At the r2SCAN+rVV10 level, the reaction AsH2C(CH3)3(g) → AsHC(CH3)3* + H* (dissociative adsorption; AsHC(CH3)3 goes to the In atom and H to the P atom) at two top atoms that surface each other across a trough (bare In and bare P) on bare InP(110) (1.47 nm² supercell) shows a ΔZPE (adsorbed reactants → transition state) of -0.10 eV, a zero-point energy correction to the transition-state energy relative to the separated reactants of -0.09 eV, a zero-point energy correction to the adsorption energy before reaction of 0.01 eV and a zero-point correction to the reaction energy (from the separated reactants to the product) of 0.00 eV.
At the r2SCAN+rVV10 level, the etch step (*Si)GeF3 + HF(g) + H2O(g) → *SiH + GeF4(g) + H2O(g) (HF breaking the last Ge-Si back bond, with H2O as the proton's relay; once the site has reacted with 2 HF) on Si0.5Ge0.5(100)-(2×1), with one H on each dimer atom (one Ge at the site coordinated before the step to F at 1.72, 1.74 and 1.74 Å and Si at 2.39 Å, 1.22 nm² simulation cell) (remark: one random arrangement of the alloy) shows a ΔZPE of activation from the adsorbed state of -0.12 eV, a zero-point energy correction to the transition-state energy, relative to the separated reactants of 0.06 eV, a ZPE correction to the coadsorption energy of the two reactant molecules before reaction of 0.18 eV and a zero-point energy correction to the reaction energy, from separated reactants to separated products of 0.01 eV.
According to r2SCAN+rVV10, the reaction O-H* + Sb(OEt)3 → O-Sb(OEt)2* + EtOH (first ligand exchange) on α-cristobalite SiO2(101) with 4.9 single silanols per nm² (1.63 nm² cell) has a zero-point vibrational energy (ZPVE) correction to the barrier height, measured from the adsorbed state of -0.07 eV, a zero-point energy correction to the transition-state energy relative to the separated reactants of -0.05 eV, a zero-point energy correction to the adsorption energy before reaction of 0.02 eV and a zero-point energy correction to the reaction energy from the separated reactants to the separated products of 0.01 eV.
According to r2SCAN+rVV10, the reaction Ge2H6(g) → GeH3* + GeH3* (dissociative adsorption) at the two atoms of one dimer (bare Ge and bare Ge) on H-passivated Si0.75Ge0.25(001)-2×1, except at the reaction site, pseudomorphic to Si with −1.0% in-plane strain (2.36 nm² surface cell) (remark: one random arrangement of the alloy) has a zero-point vibrational energy (ZPVE) correction to the barrier height, measured from the adsorbed state of -0.08 eV, a zero-point energy correction to the transition-state energy relative to the separated reactants of -0.06 eV and a zero-point energy correction to the adsorption energy before reaction of 0.01 eV.
According to r2SCAN+rVV10, the ligand transfer F* + Si(CH3)4 → CH3* + SiF(CH3)3, which hands CH3 to a top Al atom (originally bonded to 6 F) on α-AlF3(01-12), six-coordinated site (1.92 nm² surface cell) has a ΔZPE of activation from the adsorbed state of -0.01 eV, a zero-point energy correction to the transition-state energy, relative to the separated reactants of -0.01 eV and a zero-point correction to the adsorption energy before reaction of 0 eV.
At the r2SCAN+rVV10 level, the reaction Si-H* + BCl3 → Si-BCl2* + HCl (ligand exchange on a hydrogen-ended surface) on dimerized Si(100)-(2×1), θ(H) = 1 ML, one H on every dimer atom (1.18 nm² surface cell) shows a zero-point vibrational energy (ZPVE) correction to the barrier height, measured from the adsorbed state of -0.07 eV, a zero-point energy correction to the transition-state energy relative to the separated reactants of -0.06 eV, a zero-point energy correction to the adsorption energy before reaction of 0.01 eV and a zero-point energy correction to the reaction energy from the separated reactants to the separated products of -0.05 eV.
According to r2SCAN+rVV10, the reaction Si2H6(g) + H* → SiH3* + SiH4(g) (exchange with a surface group; the two bonds swap partners) at a surface Ge atom on H-covered Ge(001)-2×1 (2.56 nm² cell) has a zero-point vibrational energy (ZPVE) correction to the barrier height, measured from the adsorbed state of -0.05 eV, a zero-point energy correction to the transition-state energy relative to the separated reactants of -0.01 eV, a zero-point energy correction to the adsorption energy before reaction of 0.04 eV and a zero-point energy correction to the reaction energy from the separated reactants to the separated products of 0.00 eV.
At the r2SCAN+rVV10 level, the etch step *WO + *F → WOF(g) (the W is an adatom, and takes F from the terrace) on W(110) with 3.5 F per nm² on its terrace (1.13 nm² cell) (remark: the saddle may be that of another motion) shows a ZPVE correction to the reaction barrier of -0.01 eV.
According to r2SCAN+rVV10, the reaction Cl* + H* → HCl(g) (recombinative desorption) at neighbouring atoms of two dimers in one row (Si-Cl and Si-H) on H-precovered Si(001)-(2×1), reaction site excepted, with one As atom in the subsurface directly under the site (2.36 nm² surface cell) has a ZPE correction to E_a of -0.08 eV and a difference in zero-point energy between the separated products and the reactant state (products minus reactant) of -0.07 eV.
According to r2SCAN+rVV10, the reaction C2H2(g) → C2H2* (addition to dangling bonds; one C atom bonds to the bare site) at a bare C atom on otherwise H-covered 4H-SiC(000-1) (a neighbouring C bears H, 0.98 nm² cell) has a zero-point vibrational energy (ZPVE) correction to the barrier height, measured from the adsorbed state of -0.02 eV, a zero-point energy correction to the transition-state energy relative to the separated reactants of 0.00 eV, a zero-point energy correction to the adsorption energy before reaction of 0.02 eV and a zero-point correction to ΔE_rxn, from the separated reactants to the product of 0.09 eV.
At the r2SCAN+rVV10 level, the etch step *AlF2 + *F → AlF3(g) (the Al is an adatom, and takes F from the terrace) on (110) surface of RuAl with 4.0 terrace F per nm² (1.00 nm² surface cell) (remark: r2SCAN+rVV10's magnetism here may be an artefact) shows a ZPVE correction to the reaction barrier of -0.02 eV and a ZPE correction to the reaction energy toward the non-interacting products of -0.02 eV.
According to r2SCAN+rVV10, the reaction GaCl(g) + H* → GaHCl* (insertion in a surface bond) at a surface Ga atom on hydrogen-terminated GaN(0001) surface (H adatoms at 0.75 per surface atom, 1.05 nm² cell) has a zero-point vibrational energy (ZPVE) correction to the barrier height, measured from the adsorbed state of -0.02 eV, a zero-point energy correction to the transition-state energy relative to the separated reactants of 0.01 eV, a zero-point energy correction to the adsorption energy before reaction of 0.03 eV and a zero-point correction to ΔE_rxn, from the separated reactants to the product of 0.04 eV.
According to r2SCAN+rVV10, the reaction RuCp2 → Ru(C5H5)* + C5H5* (dissociative adsorption) on O(2×2)/Ru(0001) (θ = 0.25 ML, hcp hollow) (1.01 nm² surface cell) (remark: the saddle covers only part of the step) has a zero-point vibrational energy (ZPVE) correction to the barrier height, measured from the adsorbed state of -0.09 eV and a zero-point energy correction to the transition-state energy relative to the separated reactants of -0.08 eV.
At the r2SCAN+rVV10 level, the etch step SF6(g) → F (on 2 Cu) + F (on 3 Cu) + SF4 (on 1 Cu), where the SF4 is held only through its F, with no bond from its S to the surface (SF6 breaking its S-F bond) on bare copper (111) facet (0.88 nm² surface cell) (remark: a structure isn't fully relaxed) shows a ΔZPE of activation from the adsorbed state of -0.15 eV and a zero-point energy correction to the transition-state energy, relative to the separated reactants of -0.15 eV.
According to r2SCAN+rVV10, the ligand transfer O* + Hacac → O-H* + acac*, which hands acac to a top Cu atom (originally bonded to 1 O) on bare Cu2O(111) (1.24 nm² cell) has a ΔZPE of activation from the adsorbed state of -0.12 eV, a zero-point energy correction to the transition-state energy, relative to the separated reactants of -0.12 eV, a zero-point correction to the adsorption energy before reaction of 0 eV and a change in zero-point energy from the separated reactants to the product of -0.06 eV.
At the r2SCAN+rVV10 level, the reaction SiMe3(NMe2) → SiMe3* + NMe2* (dissociative adsorption) on GaAs(110) surface without adsorbates (1.35 nm² surface cell) shows a zero-point vibrational energy (ZPVE) correction to the barrier height, measured from the adsorbed state of -0.03 eV, a zero-point energy correction to the transition-state energy relative to the separated reactants of -0.02 eV, a zero-point energy correction to the adsorption energy before reaction of 0.01 eV and a zero-point correction to ΔE_rxn, from the separated reactants to the product of -0.01 eV.
According to r2SCAN+rVV10, the reaction O-H* + O-MoO2Cl* → (O)2MoO2* + HCl (later ligand exchange; following O-H* + MoO2Cl2 → O-MoO2Cl* + HCl; the grafted Mo is bonded to one O and one OH of the surface) on amorphous InGaZnO4 with 6.9 OH/nm² (1.16 nm² surface cell) (remark: one patch of a glass that a learned potential made) has a ZPE correction to E_a of -0.07 eV and a difference in zero-point energy between the separated products and the reactant state (products minus reactant) of -0.14 eV.
According to r2SCAN+rVV10, the reaction Ru(dmbd)(CO)3 → Ru(dmbd)(CO)2* + CO* (dissociative adsorption; dmbd = 2,3-dimethylbutadiene) on bare Ta(110) (1.23 nm² cell) has a zero-point vibrational energy (ZPVE) correction to the barrier height, measured from the adsorbed state of 0.00 eV, a zero-point energy correction to the transition-state energy relative to the separated reactants of -0.03 eV, a zero-point energy correction to the adsorption energy before reaction of -0.03 eV and a zero-point correction to ΔE_rxn, from the separated reactants to the product of -0.03 eV.
At the r2SCAN+rVV10 level, the reaction SiH2Cl2(g) → SiH2Cl* + Cl* (dissociative adsorption) at the two atoms of one dimer (bare Si and bare Si) on H-precovered Si(001)-(2×1), reaction site excepted, with one P atom in the subsurface directly under the site (2.36 nm² surface cell) shows a zero-point vibrational energy (ZPVE) correction to the barrier height, measured from the adsorbed state of -0.01 eV, a zero-point energy correction to the transition-state energy relative to the separated reactants of 0.00 eV, a zero-point energy correction to the adsorption energy before reaction of 0.01 eV and a zero-point correction to ΔE_rxn, from the separated reactants to the product of 0.02 eV.
According to r2SCAN+rVV10, the ligand transfer O* + BBr3 → O-BBr2* + Br*, which hands Br to a top Mo atom (originally bonded to 6 O) on clean α-MoO3(010) (1.29 nm² surface cell) (remark: its electronic state is in doubt; the slab may be too thin) has a ΔZPE of activation from the adsorbed state of -0.01 eV and a zero-point correction to the adsorption energy before reaction of 0.02 eV.
According to r2SCAN+rVV10, the reaction (O)2HfCl2* + H2O → (O)2HfCl(OH)* + HCl (co-reactant's ligand exchange; following O-H* + HfCl4 → O-HfCl3* + HCl and then O-H* + O-HfCl3* → (O)2HfCl2* + HCl; the grafted Hf is bonded to two O of the surface) on m-HfO2(-111) surface with mixed hydroxylation, 2.3 bridging and 2.3 terminal OH per nm² (1.31 nm² surface cell) (remark: the reference surface relaxed to a lower form; the saddle covers only part of the step) has a zero-point vibrational energy (ZPVE) correction to the barrier height, measured from the adsorbed state of -0.05 eV and a zero-point energy correction to the transition-state energy relative to the separated reactants of 0.06 eV.
According to r2SCAN+rVV10, the reaction O-H* + O-AlMeCl* → (O)2AlCl* + CH4 (later ligand exchange; following O-H* + AlMe2Cl → O-AlMeCl* + CH4; the grafted Al is bonded to one O and two OH of the surface) on hydroxylated alpha-Al2O3 (0001) surface with 15.3 bridging OH groups per square nanometre (1.37 nm² surface cell) has a ZPE correction to E_a of -0.12 eV and a difference in zero-point energy between the separated products and the reactant state (products minus reactant) of -0.05 eV.
According to r2SCAN+rVV10, the etch step *TiBr + *Br → TiBr2(g) (the Ti is an adatom, and takes Br from the terrace) on Br-covered Ti(0001) (3.4 Br atoms per nm² on the terrace) (1.19 nm² surface cell) (remark: r2SCAN+rVV10's magnetism here may be an artefact) has a ZPVE correction to the reaction barrier of -0.01 eV.
At the r2SCAN+rVV10 level, the reaction Mo(CO)6 → Mo(CO)5* + CO* (dissociative adsorption) on clean aluminum (111) surface (1.10 nm² surface cell) shows a zero-point vibrational energy (ZPVE) correction to the barrier height, measured from the adsorbed state of -0.04 eV, a zero-point energy correction to the transition-state energy relative to the separated reactants of -0.04 eV, a zero-point energy correction to the adsorption energy before reaction of 0.01 eV and a zero-point correction to ΔE_rxn, from the separated reactants to the product of -0.03 eV.
At the r2SCAN+rVV10 level, the etch step SF6(g) → 3 F (each on 1 Ir) + SF3 (near the surface, with no covalent bond to it), where the SF3 is held as a cation (SF6 breaking its S-F bond) on bare iridium (111) facet (1.02 nm² surface cell) (remark: a structure isn't fully relaxed) shows a ΔZPE of activation from the adsorbed state of -0.15 eV and a zero-point energy correction to the transition-state energy, relative to the separated reactants of -0.15 eV.
At the r2SCAN+rVV10 level, the ligand transfer F* + SiHCl(CH3)2 → Cl* + SiHF(CH3)2, which hands Cl to a top Zr atom (originally bonded to 6 F) on β-ZrF4 (100) facet (1.54 nm² surface cell) shows a ΔZPE of activation from the adsorbed state of 0.00 eV, a zero-point energy correction to the transition-state energy, relative to the separated reactants of 0.04 eV, a zero-point correction to the adsorption energy before reaction of 0.04 eV and a zero-point energy correction to the reaction energy, from separated reactants to separated products of 0.00 eV.
At the r2SCAN+rVV10 level, the reaction GaH(g) + NH2* → NH(GaH2)* (insertion in a surface bond) at a surface Al atom on otherwise H-terminated AlN(0001) (H on 3 of every 4 surface atoms, including a neighbouring Al, 1.00 nm² slab cell) (remark: the surface rearranged as it relaxed) shows a zero-point vibrational energy (ZPVE) correction to the barrier height, measured from the adsorbed state of -0.18 eV, a zero-point energy correction to the transition-state energy relative to the separated reactants of -0.07 eV, a zero-point energy correction to the adsorption energy before reaction of 0.11 eV and a zero-point correction to ΔE_rxn, from the separated reactants to the product of 0.00 eV.
At the r2SCAN+rVV10 level, the etch step (*N)SiF3 + HCOOH(g) → *NH + SiF3(OCHO)(g) (HCOOH breaking the last Si-N back bond; once the site has reacted with 2 HF) on β-Si3N4(0001) with 6.0 NH2 and 6.0 NH per nm² (1.50 nm² cell) shows a ΔZPE of activation from the adsorbed state of 0.01 eV, a zero-point energy correction to the transition-state energy, relative to the separated reactants of 0.02 eV, a zero-point correction to the adsorption energy before reaction of 0.01 eV and a zero-point energy correction to the reaction energy, from separated reactants to separated products of 0.01 eV.
At the r2SCAN+rVV10 level, the reaction Al (adatom) + Si (top layer) → Al (top layer) + Si (adatom) (an adatom's exchange into the top layer) on bare Si(001)-(2×1) surface, biaxial strain +3.0% (2.51 nm² surface cell) (remark: a bare dimer is flat rather than buckled in some state; its electronic state is in doubt; on this stretched face a flat dimer may be lower) shows a ZPE correction to E_a of -0.02 eV and a zero-point energy correction to the reaction energy of 0.01 eV.
According to r2SCAN+rVV10, the etch step *NbF3 + *F → NbF4(g) (the Nb is an adatom, and takes F from the terrace) on Nb(110) with 7.3 F per nm² on its terrace (1.23 nm² cell) (remark: the saddle may be that of another motion) has a ZPVE correction to the reaction barrier of -0.03 eV.
According to r2SCAN+rVV10, the reaction H* + H* → H2(g) (recombinative desorption) at neighbouring atoms of two dimers in one row (Ge-H and Ge-H) on otherwise clean Ge(001)-2×1 in which one P atom replaces the first atom's dimer partner (2.56 nm² surface cell) has a ZPE correction to E_a of -0.10 eV and a difference in zero-point energy between the separated products and the reactant state (products minus reactant) of -0.14 eV.
According to r2SCAN+rVV10, the reaction SiH2Cl2(g) → SiH2Cl* + Cl* (dissociative adsorption; SiH2Cl goes to the Sn atom and Cl to the Si atom) at the two atoms of one dimer (bare Si and bare Sn) on Si(001)-(2×1):H surface, apart from the reacting sites (2.36 nm² surface cell) has a zero-point vibrational energy (ZPVE) correction to the barrier height, measured from the adsorbed state of -0.02 eV, a zero-point energy correction to the transition-state energy relative to the separated reactants of -0.01 eV, a zero-point energy correction to the adsorption energy before reaction of 0.01 eV and a zero-point correction to ΔE_rxn, from the separated reactants to the product of 0.01 eV.